adsorbed SiH2N(C(CH3)(NCH(CH3)2))(CH(CH3)2) on the silicon-terminated (111) surface of NiSi2 was studied in rev-vdW-DF2, where its shortest bond from adsorbate N to surface Si equals 1.84 Å, its shortest bond from adsorbate Si to surface Si equals 2.34 Å, its longest C-C bond length within the adsorbate equals 1.53 Å, its longest C-N bond length within the adsorbate equals 1.50 Å, its N-Si bond length within the adsorbate equals 1.84 Å and its longest Si-H bond length within the adsorbate equals 1.50 Å.
NH3 on clean NiSi(010) (Pnma setting, b the shortest axis) (molecular adsorption, coverage 0.89 nm⁻²) was studied in rev-vdW-DF2 (remark: the thin slab distorts; the surface is metastable, as it has a lower form), where its shortest bond from adsorbate N to surface Si equals 1.97 Å.
nitrogen adatom on chlorine-terminated silicon (100)-(2×1) with one chlorine atom on each dimer atom (0.85 adsorbates per nm²) was studied in r²SCAN+rVV10 (remark: the gap nearly closes, so it's sensitive to the cell and method; a bond of the surface opens), where its shortest bond from adsorbate N to surface Si equals 1.65 Å.
adsorbed SiH3N(C(CH3)(NCH(CH3)2))(CH(CH3)2) on the silicon-terminated (111) surface of CoSi2 was studied in rev-vdW-DF2, where its shortest bond from adsorbate N to surface Si equals 1.93 Å, its longest C-C bond length within the adsorbate equals 1.53 Å, its longest C-N bond length within the adsorbate equals 1.50 Å, its N-Si bond length within the adsorbate equals 1.82 Å and its longest Si-H bond length within the adsorbate equals 1.50 Å.
(CH3)3CNH2 adsorbed on Si-terminated tetragonal MoSi2(112) was studied in rev-vdW-DF2, where its shortest bond from adsorbate N to surface Si equals 2.01 Å, its C-C bond length within the adsorbate equals 1.53 Å and its C-N bond length within the adsorbate equals 1.52 Å.
Within rev-vdW-DF2, CH3N(ads) on Si-terminated WSi2(112), tetragonal phase is found to have a shortest bond from adsorbate N to surface Si of 1.80 Å, a shortest bond from adsorbate N to surface W of 2.24 Å, a C-H bond length within the adsorbate of 1.10 Å and a C-N bond length within the adsorbate of 1.48 Å.